Relaxed structures from a DFT study of interstitial Si inside the layer in free-standing monolayer WSi2N4

They can include metastable forms and reference structures, such as a clean host or a free molecule. Learned potentials proposed many of the starting structures, and made any amorphous part.

A slab (N144Si73W36, charge -1, net moment 1 μB), relaxed in rev-vdW-DF2:
253
Lattice="17.4433 0 0 -8.7216 15.1063 0 0 0 23" pbc="T T F"
N 1.549 0.894 7.847
N 5.717 13.371 7.834
N 15.957 0.846 7.908
N 0.007 3.391 7.93
N -5.782 13.417 7.93
N 8.711 13.395 7.906
N 4.394 0.84 8.04
N 13.071 0.831 8.036
N 2.924 3.385 8.041
N 14.536 3.363 8.04
N -1.456 5.881 8.046
N 1.454 5.886 8.045
N -0.006 8.391 8.048
N -4.356 10.905 8.046
N -1.458 10.905 8.048
N 1.438 10.901 8.044
N 4.331 10.888 8.035
N 7.255 10.904 8.035
N 10.18 10.907 8.039
N -2.898 13.422 8.045
N 2.873 13.414 8.035
N 7.278 0.839 8.053
N 10.174 0.837 8.052
N 5.822 3.361 8.057
N 8.726 3.358 8.053
N 11.632 3.355 8.054
N 4.366 5.883 8.053
N 7.272 5.878 8.053
N 10.177 5.875 8.052
N 13.082 5.874 8.054
N -2.911 8.39 8.053
N 2.9 8.387 8.05
N 5.812 8.393 8.052
N 8.722 8.396 8.053
N 11.628 8.392 8.054
N -0.008 13.424 8.05
Si 7.19 14.222 8.316
Si 0.044 1.663 8.42
Si -7.261 14.313 8.42
Si 2.938 1.696 8.5
Si 14.536 1.675 8.514
Si -1.435 4.19 8.524
Si 1.446 4.197 8.525
Si -0.002 6.713 8.55
Si 1.446 9.226 8.55
Si -2.909 11.748 8.549
Si -0.009 11.745 8.55
Si 2.889 11.739 8.543
Si 5.785 11.743 8.505
Si -5.811 11.769 8.524
Si 8.719 11.751 8.514
Si 4.341 14.245 8.505
Si -4.364 14.26 8.525
Si 5.827 1.679 8.556
Si 8.726 1.679 8.555
Si 11.631 1.673 8.552
Si 4.367 4.207 8.557
Si 7.273 4.199 8.555
Si 10.18 4.196 8.554
Si 13.089 4.194 8.554
Si -2.906 6.712 8.554
Si 2.904 6.712 8.553
Si 5.817 6.718 8.555
Si 8.724 6.718 8.554
Si 11.631 6.715 8.554
Si -4.362 9.234 8.554
Si -1.458 9.229 8.551
Si 4.351 9.224 8.552
Si 7.264 9.236 8.552
Si 10.177 9.239 8.554
Si -1.457 14.265 8.553
Si 1.442 14.262 8.552
N 6.945 14.08 10.036
N -0.004 1.91 10.145
N -7.071 14.149 10.146
N 2.913 1.682 10.264
N 5.821 1.679 10.298
N 8.725 1.68 10.297
N 11.634 1.675 10.294
N 14.544 1.673 10.269
N -1.448 4.204 10.278
N 1.456 4.209 10.28
N 4.364 4.202 10.298
N 7.273 4.199 10.297
N 10.18 4.197 10.296
N 13.089 4.191 10.297
N -2.906 6.712 10.297
N -0.001 6.715 10.294
N 2.908 6.714 10.296
N 5.818 6.716 10.297
N 8.724 6.718 10.296
N 11.63 6.714 10.296
N -4.362 9.233 10.297
N -1.456 9.23 10.294
N 1.449 9.229 10.293
N 4.355 9.227 10.294
N 7.268 9.237 10.294
N 10.174 9.24 10.296
N -2.907 11.748 10.294
N -0.005 11.747 10.292
N 2.894 11.742 10.287
N 5.784 11.732 10.263
N -5.805 11.751 10.278
N 8.721 11.759 10.269
N 4.331 14.249 10.263
N -4.349 14.262 10.28
N -1.454 14.268 10.296
N 1.447 14.265 10.294
W 8.604 15.04 10.374
W 2.915 0.011 11.534
W 8.721 0 11.547
W -1.435 2.52 11.535
W 1.467 2.519 11.534
W 4.36 2.517 11.543
W 7.271 2.519 11.549
W 10.182 2.516 11.547
W 13.096 2.506 11.542
W -2.896 5.029 11.547
W 0 5.033 11.547
W 2.901 5.035 11.547
W 5.817 5.037 11.549
W 8.726 5.038 11.548
W 11.635 5.033 11.547
W -4.36 7.553 11.547
W -1.454 7.553 11.547
W 1.453 7.553 11.547
W 4.361 7.553 11.547
W 7.27 7.56 11.547
W 10.177 7.559 11.547
W -5.814 10.084 11.547
W -2.908 10.071 11.547
W -0.003 10.069 11.547
W 2.901 10.068 11.545
W 5.807 10.078 11.541
W 8.719 10.088 11.542
W -7.258 12.603 11.534
W -4.363 12.59 11.546
W -1.455 12.588 11.547
W 1.448 12.585 11.545
W 4.349 12.582 11.537
W 7.242 12.594 11.513
W -2.911 15.101 11.547
W 2.91 15.097 11.541
W 5.807 15.081 11.513
Si 0.04 0.023 12.548
N 2.911 1.681 12.804
N 5.816 1.678 12.797
N 8.726 1.679 12.8
N 11.638 1.672 12.794
N 14.555 1.66 12.793
N -1.443 4.189 12.811
N 1.45 4.194 12.807
N 4.361 4.198 12.797
N 7.272 4.198 12.801
N 10.181 4.196 12.8
N 13.09 4.188 12.796
N -2.906 6.712 12.798
N 0 6.715 12.801
N 2.907 6.715 12.799
N 5.818 6.717 12.8
N 8.724 6.719 12.8
N 11.63 6.714 12.799
N -4.362 9.233 12.798
N -1.455 9.231 12.801
N 1.45 9.231 12.801
N 4.359 9.232 12.797
N 7.267 9.243 12.794
N 10.172 9.243 12.796
N -2.907 11.749 12.8
N -0.003 11.747 12.8
N 2.9 11.745 12.798
N -5.816 11.762 12.81
N 5.806 11.76 12.801
N 8.715 11.774 12.793
N -4.365 14.265 12.807
N -1.453 14.267 12.799
N 1.453 14.265 12.796
N 4.366 14.254 12.801
N 0.02 1.725 12.974
N -7.218 14.261 12.974
N 7.257 14.261 12.954
Si 5.817 1.679 14.537
Si 8.725 1.679 14.54
Si 11.635 1.675 14.535
Si 14.544 1.674 14.536
Si 4.362 4.199 14.537
Si 7.27 4.198 14.542
Si 10.179 4.196 14.541
Si 13.087 4.193 14.536
Si -2.908 6.716 14.538
Si 0 6.719 14.541
Si 2.91 6.718 14.539
Si 5.817 6.717 14.54
Si 8.723 6.717 14.541
Si 11.629 6.714 14.539
Si -4.36 9.23 14.538
Si -1.454 9.232 14.542
Si 1.453 9.232 14.541
Si 4.36 9.232 14.537
Si 7.268 9.238 14.535
Si 10.175 9.237 14.536
Si -2.903 11.747 14.541
Si 0 11.749 14.541
Si 2.903 11.747 14.539
Si 5.806 11.749 14.545
Si 8.722 11.758 14.536
Si -1.449 14.267 14.538
Si 1.453 14.266 14.537
Si 4.356 14.26 14.545
Si 2.912 1.681 14.55
Si -1.451 4.206 14.555
Si 1.455 4.208 14.552
Si -5.805 11.747 14.554
Si -4.35 14.262 14.552
Si 0.006 1.722 14.714
Si -7.228 14.251 14.714
Si 7.241 14.252 14.693
N 4.369 0.839 15.048
N 7.272 0.84 15.042
N 10.179 0.839 15.04
N 13.084 0.836 15.04
N 2.911 3.364 15.048
N 5.817 3.358 15.042
N 8.725 3.358 15.045
N 11.632 3.355 15.04
N 14.538 3.357 15.044
N -1.456 5.886 15.047
N 1.458 5.888 15.046
N 4.364 5.878 15.042
N 7.27 5.877 15.045
N 10.176 5.875 15.044
N 13.082 5.873 15.04
N -2.908 8.392 15.043
N 0 8.396 15.047
N 2.908 8.394 15.043
N 5.816 8.395 15.04
N 8.721 8.396 15.04
N 11.628 8.393 15.04
N -4.352 10.902 15.046
N -1.451 10.909 15.047
N 1.451 10.909 15.046
N 4.354 10.905 15.043
N 7.266 10.913 15.04
N 10.176 10.912 15.044
N -2.893 13.425 15.046
N 0.002 13.428 15.043
N 2.899 13.424 15.043
N 0.003 3.413 15.144
N -5.765 13.403 15.144
N 5.776 13.406 15.127
N 1.478 0.853 15.166
N 15.98 0.851 15.157
N 8.727 13.413 15.157

A slab (N144Si73W36, charge -2), relaxed in rev-vdW-DF2:
253
Lattice="17.4433 0 0 -8.7216 15.1063 0 0 0 23" pbc="T T F"
N 1.562 0.895 7.827
N 15.881 0.895 7.826
N -5.74 13.397 7.866
N 5.74 13.397 7.866
N 8.722 13.415 7.925
N 4.399 0.836 8.046
N 13.044 0.836 8.046
N 0 3.335 7.998
N -4.34 10.893 8.044
N 4.34 10.894 8.044
N 7.259 10.913 8.043
N 10.184 10.913 8.043
N -2.879 13.413 8.045
N 2.879 13.413 8.045
N 7.278 0.837 8.063
N 10.165 0.837 8.063
N 2.925 3.383 8.052
N 5.821 3.361 8.068
N 8.722 3.36 8.065
N 11.623 3.361 8.068
N 14.519 3.383 8.052
N -1.452 5.867 8.058
N 1.452 5.867 8.058
N 4.367 5.882 8.063
N 7.27 5.881 8.064
N 10.173 5.881 8.064
N 13.076 5.882 8.064
N -2.904 8.382 8.061
N 0 8.381 8.058
N 2.904 8.382 8.061
N 5.815 8.396 8.063
N 8.722 8.402 8.063
N 11.629 8.396 8.063
N -1.445 10.896 8.054
N 1.446 10.896 8.054
N 0 13.42 8.059
Si -7.216 14.311 8.372
Si 7.216 14.312 8.372
Si 0 1.541 8.508
Si 2.931 1.69 8.504
Si 14.512 1.69 8.504
Si -1.431 4.166 8.544
Si 1.431 4.166 8.544
Si -5.795 11.768 8.516
Si 5.795 11.768 8.516
Si 8.722 11.769 8.525
Si -4.35 14.252 8.522
Si 4.35 14.252 8.522
Si 5.825 1.676 8.57
Si 8.722 1.679 8.571
Si 11.619 1.676 8.57
Si 4.362 4.204 8.572
Si 7.269 4.201 8.571
Si 10.175 4.201 8.571
Si 13.081 4.204 8.572
Si -2.9 6.702 8.567
Si 0 6.698 8.565
Si 2.9 6.702 8.567
Si 5.815 6.721 8.57
Si 8.722 6.725 8.57
Si 11.628 6.721 8.57
Si -4.354 9.229 8.566
Si -1.45 9.22 8.564
Si 1.451 9.22 8.564
Si 4.354 9.229 8.566
Si 7.266 9.248 8.566
Si 10.178 9.248 8.566
Si -2.897 11.74 8.557
Si 0 11.741 8.563
Si 2.897 11.74 8.557
Si -1.448 14.262 8.566
Si 1.449 14.262 8.566
N -6.939 14.089 10.076
N 6.938 14.089 10.076
N 0 1.812 10.231
N 2.91 1.678 10.273
N 5.822 1.678 10.31
N 8.722 1.683 10.311
N 11.621 1.678 10.31
N 14.533 1.678 10.273
N -1.453 4.197 10.298
N 1.453 4.197 10.298
N 4.363 4.201 10.312
N 7.27 4.202 10.311
N 10.173 4.202 10.311
N 13.08 4.201 10.312
N -2.906 6.71 10.309
N 0 6.709 10.309
N 2.906 6.71 10.309
N 5.817 6.719 10.31
N 8.722 6.724 10.31
N 11.626 6.719 10.31
N -4.355 9.229 10.307
N -1.451 9.225 10.305
N 1.451 9.225 10.305
N 4.355 9.229 10.307
N 7.269 9.245 10.307
N 10.174 9.245 10.307
N -5.781 11.736 10.274
N -2.894 11.741 10.301
N 0 11.743 10.304
N 2.894 11.741 10.301
N 5.781 11.736 10.274
N 8.722 11.77 10.276
N -4.322 14.254 10.279
N -1.446 14.265 10.307
N 1.446 14.265 10.307
N 4.322 14.254 10.279
W 8.722 14.862 10.36
W 2.93 -0.001 11.532
W 14.514 -0.001 11.533
W -7.222 12.612 11.522
W 7.222 12.612 11.523
W 8.722 0 11.561
W 1.458 2.512 11.551
W 4.358 2.514 11.554
W 7.268 2.52 11.562
W 10.175 2.52 11.562
W 13.086 2.514 11.554
W 15.985 2.512 11.551
W -2.899 5.031 11.562
W 0 5.025 11.562
W 2.899 5.031 11.562
W 5.815 5.039 11.562
W 8.722 5.043 11.563
W 11.628 5.039 11.562
W -1.453 7.549 11.56
W 1.453 7.549 11.56
W -4.359 7.554 11.56
W 4.359 7.554 11.56
W 7.269 7.567 11.56
W 10.174 7.567 11.56
W -5.808 10.083 11.555
W -2.901 10.068 11.559
W 0 10.066 11.559
W 2.901 10.068 11.559
W 5.808 10.083 11.555
W 8.722 10.102 11.552
W -4.349 12.581 11.553
W -1.449 12.585 11.559
W 1.449 12.585 11.559
W 4.349 12.581 11.553
W -2.905 15.097 11.556
W 2.905 15.097 11.556
Si 0 0.041 12.524
N 2.908 1.677 12.811
N 5.815 1.675 12.809
N 8.722 1.681 12.815
N 11.629 1.675 12.809
N 14.536 1.677 12.811
N -1.45 4.189 12.822
N 1.45 4.189 12.822
N 4.361 4.196 12.81
N 7.269 4.201 12.815
N 10.175 4.201 12.815
N 13.083 4.196 12.81
N -2.907 6.713 12.813
N 0 6.712 12.814
N 2.907 6.713 12.813
N 5.816 6.72 12.813
N 8.722 6.725 12.813
N 11.627 6.72 12.813
N -4.358 9.233 12.81
N -1.451 9.228 12.815
N 1.451 9.228 12.815
N 4.358 9.233 12.81
N 7.271 9.251 12.807
N 10.173 9.251 12.807
N -2.898 11.744 12.814
N 0 11.744 12.814
N 2.898 11.744 12.814
N -5.803 11.76 12.822
N 5.803 11.76 12.822
N 8.722 11.79 12.796
N -4.357 14.258 12.816
N -1.45 14.264 12.812
N 1.45 14.264 12.812
N 4.357 14.258 12.816
N 0 1.731 12.974
N -7.232 14.278 12.969
N 7.231 14.278 12.969
Si 5.814 1.677 14.545
Si 11.63 1.677 14.545
Si 4.36 4.197 14.546
Si 13.083 4.197 14.547
Si -2.909 6.717 14.55
Si 2.909 6.717 14.549
Si -4.36 9.233 14.548
Si 4.36 9.233 14.548
Si 7.269 9.245 14.545
Si 10.174 9.245 14.545
Si 8.722 11.768 14.53
Si -1.451 14.266 14.549
Si 1.451 14.266 14.549
Si 2.907 1.679 14.552
Si 8.722 1.679 14.552
Si 14.536 1.679 14.552
Si -1.453 4.205 14.562
Si 1.453 4.205 14.562
Si 7.268 4.199 14.553
Si 10.176 4.199 14.553
Si 0 6.716 14.551
Si 5.816 6.719 14.55
Si 8.722 6.722 14.552
Si 11.627 6.719 14.551
Si -1.453 9.231 14.553
Si 1.453 9.231 14.553
Si -2.903 11.747 14.552
Si 0 11.747 14.553
Si 2.903 11.747 14.552
Si -5.806 11.751 14.561
Si 5.806 11.751 14.561
Si -4.353 14.261 14.556
Si 4.353 14.261 14.556
Si 0 1.719 14.711
Si -7.236 14.256 14.699
Si 7.236 14.256 14.699
N 4.366 0.838 15.06
N 7.269 0.839 15.06
N 10.174 0.839 15.06
N 13.077 0.838 15.06
N 2.91 3.362 15.064
N 5.815 3.357 15.059
N 8.722 3.359 15.063
N 11.628 3.357 15.059
N 14.533 3.363 15.064
N -1.457 5.886 15.064
N 1.457 5.886 15.064
N 4.364 5.877 15.059
N 7.269 5.879 15.062
N 10.174 5.879 15.062
N 13.079 5.877 15.059
N -2.908 8.393 15.061
N 0 8.394 15.065
N 2.908 8.393 15.061
N 5.817 8.398 15.057
N 8.722 8.401 15.057
N 11.626 8.398 15.057
N -4.352 10.904 15.066
N -1.451 10.907 15.065
N 1.45 10.907 15.065
N 4.351 10.904 15.066
N 7.269 10.918 15.057
N 10.175 10.918 15.057
N -2.895 13.424 15.063
N 0 13.426 15.062
N 2.895 13.424 15.063
N 1.472 0.857 15.174
N 15.971 0.857 15.174
N 0 3.41 15.156
N -5.771 13.407 15.15
N 5.771 13.407 15.15
N 8.722 13.42 15.166
